Calculated properties

Formula	Space group	Case	Functional	Remark	Result
rutile (TiO2)	-	Al atom occupying a Ti lattice site, μ_tot(q = +1) = 2 μB, μ_tot(q = 0) = 1 μB	HSE06 hybrid DFT	depends on the cell's size; such energies were too low in their lab check	vertical emission energy for radiative electron capture at charge state +1 1.67 eV
wurtzite GaN	P63mc	B on Ga's site next to Be on Ga's site, net spin 1 μB at charge 0 and 0 μB at charge -1	HSE06 hybrid DFT	the pair isn't bound at some charges; such energies were too low in their lab check	vertical emission energy for radiative electron capture at charge state 0 1.24 eV; vertical photoionisation energy for hole release from charge state 0 1.97 eV
rhombohedral LaAlO3	R-3c	Co on Al's site, net spin 1 μB at charge +1 and 0 μB at charge 0	HISS	such values missed their lab check	vertical emission energy for radiative electron capture at charge state +1 4.14 eV; vertical defect-to-conduction-band transition energy, initial charge 0 5.90 eV; Eem^vert (h⁺ capture, initial q = 0) 0.26 eV; vertical photoionisation energy for hole release from charge state +1 2.02 eV
α-quartz SiO2	-	complex of a C atom occupying an O lattice site and interstitial Li, μ_tot(q = +3) = 0 μB, μ_tot(q = +2) = 1 μB	DD-r2SCAN	the same atoms are lower as another defect; one charge is never the lowest (negative U); the pair isn't bound at some charges; an unsure charge correction; such values missed their lab check	vertical emission energy for radiative electron capture at charge state +3 6.06 eV; vertical defect-to-conduction-band transition energy, initial charge +2 9.24 eV; Eem^vert (h⁺ capture, initial q = +2) 1.34 eV; vertical photoionisation energy for hole release from charge state +3 4.52 eV